Formula & Space group & Case & Method & Result \\
\hline
KAsF$_{4}$ & C2, no. 5 & -0.75% biaxial strain in the (001) plane & PBEsol & energy relative to the unstrained cell 0.178 meV/atom; mean in-plane stress, positive in tension -0.223 GPa \\
ordered Pd$_{4}$Te$_{0.5}$S$_{0.5}$ & P-4, no. 81 & - & PBEsol & density of states within about 0.4 eV of the Fermi level 0.525 states/eV per atom; shear modulus (Hill average) 42.66 GPa; Young's modulus (Hill average) 118.0 GPa; highest zone-centre vibration of the computed cell 290.1 cm⁻¹; energy of mixing from Pd4S and Pd4Te in the P-421c structure 2.312 meV/atom; Poisson's ratio (Hill average) 0.382 \\